First-principles data

RPBE//rev-vdW-DF2 predicts that RuF5 on CH3-covered, Al-terminated RuAl(100) (CH3 coverage 5.6 nm⁻²) (lateral cell area: 1.07 nm²) (remark: the same calculation in rev-vdW-DF2 missed its lab check on clean surfaces; the layer rearranges into a higher form than its reference, and a lower one may exist) has a chemisorption or physisorption energy (negative if bound) of -5.47 eV.
TASK predicts that a Si vacancy near the interface of HfO2/SiO2 on Si(110) (6.5 Å into the Si from interface 1, the upper (110) face of Si against SiO2, at a site bonded to 4 Si) (remark: one site in one model; a nearby site is lower; a lower state of another sort isn't counted; a broken-symmetry spin state; the same calculation in HSE06 missed its lab check) has an energy of the 0/-1 charge transition level above the valence-band maximum of silicon of 0.55 eV.
r²SCAN-D4//ωB97X-D3(BJ) predicts that the gas-phase ligand-exchange reaction GaH(CH$_3$)$_2$ + SiH$_4$ → GaH$_2$(CH$_3$) + SiH$_3$CH$_3$ (remark: not checked against measurements) has a heat of reaction ΔH at 298 K of -8.3 kJ/mol.
r²SCAN+rVV10 predicts that the band of the O-H stretch of hydrogen-bonded OH bonded to two Zn (one mode per cell) at the reacting site after the step O-HfCl3* + H2O → O-HfCl2(OH)* + HCl (earlier: HfCl4 binds at O-H and loses Cl as HCl) on a-InGaZnO$_4$ surface at a coverage of 6.9 OH/nm² (1.2 nm² cell) (remark: such values missed their lab check in r2SCAN+rVV10; one small patch, and a learned potential made the glass; other bonds also changed, which the equation doesn't show; the product may have lower forms; rough for a hydrogen-bonded group) has an anharmonicity-corrected wavenumber (Morse model) of 3348 cm^-1.
optB88-vdW on rev-vdW-DF2 geometries predicts that an ordered monolayer of the phosphonic acid C11H25O3P (R-PO(OH)2 → RPO3H* + H*, R = undecyl, H* on a surface anion) on bare rutile TiO$_2$(110) (3.49 molecules per nm², 2 per cell) (remark: this kind of calculation missed its lab check; sensitive to the slab's thickness; such changes were mostly too negative; protons moved, so the layer isn't quite the equation's product) has a coating-induced work function change Δφ from the vacuum level shift under flat-band conditions of -1.41 eV.
HISS predicts that an O vacancy holding one H in amorphous In-Ti oxide (In:Ti = 5:1) (Fermi level at the conduction band minimum, against ½O2 and ½H2) (remark: a learned potential made the glass; not checked against measurements; single trapped electrons weren't searched, and may be lower in hybrids; some of its traps are shallow in r2SCAN, and may ionise in a larger cell; at some sites another trap is over 1 eV lower) has a σ(E$_f$) over sites, q = -1 of 0.82 eV.
r²SCAN ΔSCF on r²SCAN+rVV10 geometries gives a C atom (in a molecule with no bond to the surface; bonded to H, 2 C and Hf; one of 5 alike) of intact adsorbed HfCp(NMe2)3 on Si(100)-(2×1):H,OH with one of each on every dimer and all OH along the same edge of the row (coverage 0.85 per nm²) (remark: its lab check passed, but had no case like this; the surface is metastable, as it has a lower form) a binding energy E$_b$ of the carbon 1s level with respect to the vacuum level of the surface without adsorbates (calibrated to one measured line) of 289.70 eV.
LDA on r²SCAN+rVV10 geometries gives a shorted capacitor of polar (Pca21) ZrO2 (001) between Ta-ended TaC(111) electrodes (8 cation planes thick, rock-salt TaC strained to fit the film, abrupt single-domain model, polarization counted from cubic fluorite) (remark: the same calculation in HSE06 missed its lab check) an electron SBH at the interface on the tail side of the polarization vector of 0.65 eV.
ωB97X-D3(BJ) gives the transition state for conversion of WO$_2$Cl$_2$ and H$_2$O$_2$ into WO$_2$(OOH)Cl and HCl by homogeneous vapor-phase protonolysis (singlet path) a breaking tungsten–chlorine bond distance of 2.67 angstrom, a MBO(W–Cl) for the breaking bond of 0.45, a breaking hydrogen–oxygen bond distance of 1.29 angstrom, a MBO(H–O) for the breaking bond of 0.36, a W-O distance (forming bond) of 2.09 angstrom and a W–O Mayer bond order (forming bond) of 0.76.
r²SCAN on r²SCAN+rVV10 geometries predicts that 2H-WSe2 (P63/mmc) with Sb on 1% of the Se sites (3.2×10²⁰ cm⁻³) (bulk layered crystal, periodic array of neutral dopants, at the undoped r2SCAN+rVV10 lattice, no spin-orbit coupling) (remark: not checked against measurements) has a change in VBM energy due to doping, with the host atom cores as reference of 0.035 eV, a Bloch spectral weight of the VB edge of 97 %, a Sb-projected weight of the valence-band edge of 1.8 %, an energy shift of the bottom of the conduction band on doping, with the cores of the host atoms lined up of 0.010 eV, a remaining spectral weight at the bottom of the conduction band of 99 % and a Sb contribution to the conduction band minimum of 0.3 %.
r²SCAN+rVV10//rev-vdW-DF2 gives SiH$_3$ adsorbed on Co/Si-terminated CoSi(100) precovered with 3.2 Me-amd per nm² (1.56 nm² cell, Me-amd: N,N'-dimethylacetamidinate) (remark: the same calculation in rev-vdW-DF2 missed its lab check on clean surfaces; the layer has a lower arrangement that the search missed; the slab's lower magnetic state isn't used) a formation energy relative to SiH$_4$(g) and H$_2$(g) of -0.94 eV.
r²SCAN-D4/SMD//B3LYP-D4 with no outer waters gives the binding of SO$_4$²⁻ to [Sn(SO$_4$)(H$_2$O)$_3$] in water to give [Sn(SO$_4$)$_2$]²⁻ and 3 H$_2$O (ligand, in any protonation state: sulfate) (remark: the same calculation in ωB97M-V/SMD missed its lab check; the method's mean absolute error on like measurements is 10.1 log units) a log10 of the complex formation constant at 25 °C of 9.4.
rev-vdW-DF2 on r²SCAN+rVV10 geometries gives the reaction Si-O + H2 → Si-H + H-O of one molecule with one Si-O bond in amorphous MgSiO3 (at one 1.65 Å bond picked for a low transition state, with the attacked Si bonded to 4 O, and the leaving O to 1 Si and 2 Mg at angles of 93° and 113° to the bond) (remark: barely checked against measurements; a learned potential made the glass; other bonds change too; probably about 0.2 eV too low, to judge by coupled cluster on molecules; the search is unsure in glasses with a metal; the highest of 2 saddles) a transition-state energy relative to the gas-phase molecule and pristine glass of 1.56 eV and a barrier height from the molecule's lowest-energy configuration adjacent to the bond of 1.38 eV.
RPBE on r²SCAN geometries gives the recoil ejection of GeCl from the surface of initially clean asymmetric-dimer Ge(100)-p(2×2) with HCl added to a coverage of 3.1 × 10¹⁴ cm⁻² (kick along the outward normal to the group GeCl as a whole, which has 3 Ge-Ge bonds to the surface and whose Ge lies 2.03 Å below the highest atom, 1.28 nm² cell at 0 K) (remark: the same calculation in r2SCAN missed its lab check on differences between elements' cohesive energies) an unrelaxed removal energy of neutral GeCl (all atoms fixed) of 4.12 eV.
PBEsol on HSE06 geometries gives the complex formed by interstitial H and a B-for-Al substitution in wurtzite aluminium nitride in P6$_3$mc (charge 0, spin 1/2, about Cs symmetry, nucleus: Al with 4 N at 1.89 to 1.93 Å, 3.13 Å from the atom with the most spin, mean of 2 alike) (remark: this charge is never the stable one) an aluminum-27 nuclear quadrupole coupling eQV_zz/h of 1.91 MHz and a spin density integrated over the atom's Voronoi cell of 0.014 electrons.
B3LYP-D4/C-PCM predicts that the fourth transition state in the aqueous cleavage of the Zr-O bond of Zr(OH)3-OZr(OH)3 (a cluster model of ZrO2) by H3PO4 (no further explicit waters, etchant at 1 mol/L, a path on which the metal first binds the new group; at this point: Zr-O forms) has a d(Zr–O) for the bond to the leaving group of 2.088 angstrom, a magnitude of the imaginary vibrational frequency of 65 cm^-1, a Zr-O distance (forming bond) of 3.175 angstrom and a bond angle between the attacking and departing groups of 75 degrees.
r²SCAN+rVV10 predicts that Mg/Zr co-substituted AlN in the layered hexagonal phase, kept flat, with cation-site fractions of 16.7% and 16.7%, respectively (clamped to the wurtzite phase's (0001) plane at -2% biaxial strain, one quasi-random Al32Mg8Zr8N48 cell) (remark: not checked against measurements) has a unit-cell dimension a of 3.178 angstrom and a unit-cell parameter c of 4.665 angstrom.
ωB97X-D3(BJ) predicts that the vapor-phase ligand metathesis of WBr5 with TiCl4 giving WBr4Cl and TiBrCl3 has a reaction entropy ΔS$_r$ (298 K, 1 bar) of 12.2 J/(mol K) and a ΔZPE_rxn of 0.3 kJ/mol.
r²SCAN+rVV10 gives the etch step PF3(g) → F (on 2 Mg) + PF2 (on 2 Mg and 1 O), with the surface's Mg-O parted (PF3 breaking its P-F bond) on bare (100)-oriented MgO substrate (1.41 nm² cell) (remark: the saddle covers only a later part of the step; the saddle may be that of another motion; charges from the smooth valence density) a Bader charge on the reacting Mg in the TS of 1.69 e, a Bader charge on the reacting O in the TS of -1.61 e, a Bader charge on the reacting P in the TS of 2.32 e and a Bader charge on the reacting F in the TS of -0.90 e.
r²SCAN predicts that the complex formed by interstitial H and a B-for-Ga substitution in zinc-blende gallium(III) arsenide in F$\bar{4}$3m (charge +1, Cs symmetry, local vibrational mode: the 4th highest of 6) (remark: the structure may be metastable in r2SCAN) has a ¹¹B→¹⁰B isotope shift of the harmonic frequency for the defect's B atom of 22.4 cm^-1.
HSE gives V_O near the SiO$_2$/4H-SiC(1$\bar{1}$00) interface (2.0 Å into the amorphous SiO2 from interface 1, at a site bonded to 2 Si) (remark: one site in one model; shallow levels aren't counted; a nearby site is lower; a lower state of another sort isn't counted) a lowest-energy charge state throughout the 4H-SiC gap of 0.00 e.
ωB97M-V//ωB97X-D3(BJ) predicts that the gas-phase dissociative electron attachment e⁻ + Si(GeH3)(NMe2)3 → Si(NMe2)3 + GeH3⁻ (remark: not checked against measurements) has a thermodynamic threshold energy at 0 K of 1.62 eV.
GGA-PBEsol predicts that interstitial Ru in tetragonal rutile stannic oxide (in the lowest form on its migration path) (remark: a rival form or path lies close; the supercell may bias an open shell's anisotropy; not checked against measurements) has a lowest eigenvalue of the elastic dipole tensor in charge state +2, with the Fermi level at the VBM (positive for lattice expansion) of 7.2 eV, a middle eigenvalue of the elastic dipole tensor, charge state +2, E$_F$ at the valence band maximum (positive for lattice expansion) of 10.2 eV and a largest principal value of the elastic dipole tensor in charge state +2 with the Fermi level at the VBM (positive for lattice expansion) of 22.9 eV.
ωB97X-D3(BJ) predicts that the gas-phase protolysis AlF3 + (CH3)3CNH2 → Al((CH3)3CNH)F2 + HF has a distance between the newly bonded Al and N atoms in the first product of 1.75 angstrom, an Al-N Mayer BO (bond formed, product 1) of 1.27, a Hirshfeld stockholder charge on the first product's aluminum atom of 0.72 e, a H-F bond length in the second product (bond formed by the reaction) of 0.93 angstrom and a Mayer bond order (MBO) of the newly formed H–F bond in the second product of 0.97.